{"compound": "Cu(100), with half a layer of Cl in fourfold hollows (c(2×2))", "system": "recoil ejection of Cu from the surface, kick along the outward normal to Cu, 8 Cu-Cu and 2 Cu-Cl bonds to the surface, 1.66 Å below the highest atom, 1.01 nm² cell at 0 K", "method": "r²SCAN molecular dynamics", "remark": "this method missed its lab check on differences between elements' cohesive energies; it passes close to another atom; from the kinematics of one elastic head-on hit from behind, so not a sputtering threshold", "lowest helium ion kinetic energy that can impart the threshold recoil [eV]": 29.4, "lowest neon ion kinetic energy that can impart the threshold recoil [eV]": 8.96, "lowest argon ion kinetic energy that can impart the threshold recoil [eV]": 6.91, "lowest krypton ion kinetic energy that can impart the threshold recoil [eV]": 6.68, "lowest xenon ion kinetic energy that can impart the threshold recoil [eV]": 7.45, "critical electron-beam energy for recoil ejection [keV]": 164}
{"compound": "aqueous conversion of [Zn(C5H7O2)2(H2O)2] (octahedral, singlet, ligand bound by 4 carbonyl O) to [Zn(C5H7O2)2(H2O)] (trigonal bipyramidal, singlet, ligand bound by 4 carbonyl O)", "system": "balanced by liquid water; ligand, in any protonation state: acetylacetonate", "method": "LC-ωPBE-D3(BJ)/SMD//B3LYP-D4 with no outer waters", "remark": "not checked against measurements", "change in standard Gibbs free energy at 25 °C [kJ/mol]": -8.7}
{"compound": "InAs(110) (bare)", "system": "band of the In-Cl stretch of Cl bonded to In (one mode per cell) at the reacting site after the step MoO2Cl2 → MoO2Cl* + Cl*, supercell cross-section 1.6 nm²", "method": "rev-vdW-DF2", "remark": "the product may have lower forms", "harmonic wavenumber [1/cm]": 301}
{"compound": "the reaction Ru(C2H5)Cl(CO)3* + H* → RuCl(CO)3* + C2H6* on Al/Ru-terminated RuAl(110)", "method": "rev-vdW-DF2", "remark": "this method missed its lab check; a ligand is bound by another atom than usual", "energy barrier measured from the isolated adsorbed reactants [eV]": 2.10}
{"compound": "SiO2-covered Si3N4", "system": "Si dangling bond (backed by three N) with Al in place of the Si (charge -1; spin moment 1 μB; 2.1 Å into the amorphous Si3N4 from the interface; nearest its centre are Al at 0.0 Å, N at 1.8 Å and N at 1.9 Å) in a stack", "method": "PBEsol on HSE06 geometries", "remark": "atoms' shifts narrowly missed their lab check; one small model of the interface", "defect-induced N 1s BE shift in the initial-state approximation (one atom, 1.8 Å from the defect center) [eV]": -1.45, "defect-induced initial-state N 1s binding-energy shift averaged over 2 atoms 1.9 Å from the defect center [eV]": -1.38, "defect-induced Si 2p BE shift in the initial-state approximation (one atom, 2.9 Å from the defect center) [eV]": -0.85, "defect-induced O 1s BE shift in the initial-state approximation (one atom, 3.0 Å from the defect center) [eV]": -0.48, "defect-induced Si 2p BE shift in the initial-state approximation (one atom, 3.0 Å from the defect center) [eV]": -0.84, "initial-state ΔBE(Si 2p) due to the defect (single atom, 3rd highest ΔBE of 3 site types 3.2 Å from defect center) [eV]": -0.96}
{"compound": "rhodium silicide", "space_group": "No. 62", "system": "vacancy-mediated vanadium diffusion, substitutional on the Rh site, paired with a Rh vacancy, b < a < c setting", "method": "RPBE on r²SCAN geometries", "remark": "not checked against measurements; an upper bound; activation energies built on it missed their lab check", "migration barrier Em (∥ [010]) [eV]": 2.69, "upper bound on Em for in-plane migration in (001) [eV]": 2.76, "upper limit on the migration energy for diffusion in all three dimensions [eV]": 3.15, "maximum saddle-point energy of the dopant-moving jumps, with the lowest dopant–vacancy pair as zero [eV]": 1.95}
{"compound": "α-cristobalite SiO2(101) terminated by 4.9 non-geminal single silanol groups per nm²", "system": "reaction O-Y(MeCp)2* + O3 → O-Y(MeCp)(MeCpO3)* (oxidant's insertion; following O-H* + Y(MeCp)3 → O-Y(MeCp)2* + MeCpH; the grafted Y is bonded to one O and one OH of the surface), periodic surface cell, 1.63 nm²", "method": "transition-state theory on HSE06-D3(BJ)//r²SCAN+rVV10", "remark": "not checked against measurements; an electron probably moves on adsorption; its electronic state is in doubt; one determinant describes ozone poorly; the surface has already gained unpaired spins", "log10 of the surface reaction rate constant in s⁻¹, starting from the adsorbed state, at 100 °C": 7.3, "log10 of the surface reaction rate constant in s⁻¹, starting from the adsorbed state, at 200 °C": 8.2, "log10 of the surface reaction rate constant in s⁻¹, starting from the adsorbed state, at 300 °C": 8.7, "log10 of the surface reaction rate constant in s⁻¹, starting from the adsorbed state, at 400 °C": 9.1}
{"compound": "zirconium nitride", "space_group": "No. 225", "system": "P trapped at a vacancy of N, P adjacent to 6 Zr", "method": "PBEsol on rescaled r²SCAN geometries", "remark": "not checked against measurements", "binding energy of interstitial phosphorus to the vacancy excluding ZPE (positive for attraction) [eV]": 5.75, "P–vacancy binding energy (relative to interstitial P, positive for attraction, with r2SCAN ZPE correction) [eV]": 5.75}
{"compound": "clean silicon (001) surface with the 2×1 reconstruction", "system": "reaction B(CH3)3(g) → B(CH3)2* + CH3* (dissociative adsorption; the two halves go to the two atoms of one dimer) at whichever two nearby dimer atoms give the lowest path (bare Si and bare Si), slab area 2.36 nm² per cell", "method": "r²SCAN+rVV10", "outward dipole change Δμ per cell (TS − initial surface) [e Å]": 0.08, "Hirshfeld charge on the reacting B atom in the transition state [e]": 0.03, "Hirshfeld charge on the reacting C atom in the transition state [e]": -0.14, "change in the cell's outward dipole with the products adsorbed, from the surface before the step [e Å]": 0.39}
{"compound": "phosphorus at the coincidence-lattice interface of iridium (111) with the nitrogen-terminated (0001) face of WC-type TaN", "system": "1 solute per 1.02 nm², 16:13 surface unit cell match, twist angle 13.9°, TaN strain 2.7% and 2.7%", "method": "RPBE", "remark": "the same calculation in r2SCAN missed its lab check; an idealized interface, with no sites tried inside the TaN; the fracture surfaces are metastable", "Rice-Wang change in cleavage work per impurity atom (negative when embrittling), impurity left on the TaN side of the cleaved interface [eV]": 0.44}
{"compound": "Si0.5Ge0.5(100)-(2×1), with one H on each dimer atom", "system": "etch step (*Ge)2(*GeH)Si(OH) + H2O(g) → (*Ge)2Si(OH)2 + *GeH2 (H2O breaking the Si-Ge dimer bond), at the Si that starts bonded to O at 1.66, Ge at 2.39, Ge at 2.39 and Ge at 2.46 Å, whose 2.46 Å bond breaks, 1.22 nm² cell", "method": "HSE06-D3(BJ)//r²SCAN+rVV10", "remark": "r2SCAN+rVV10 missed its lab check on barriers; one random arrangement of the alloy", "E_act (adsorbed reactants → TS) [eV]": 1.29}
{"compound": "iron", "space_group": "No. 229", "system": "Ni on Fe's site at the 1/2⟨111⟩ edge dislocation, Burgers vector b = 1/2⟨111⟩, ξ = ⟨112⟩, glide on (110), linear defect density of 1 per 7.0 Å", "method": "RPBE", "shortest bond length of Ni at the dislocation core [Å]": 2.30, "q_Löwdin(Ni) at the dislocation core [e]": 0.25, "core-centre distance of the minimum-energy site [Å]": 0.7, "excess Voronoi volume of its most stable site in the clean dislocation core [%]": -2.3}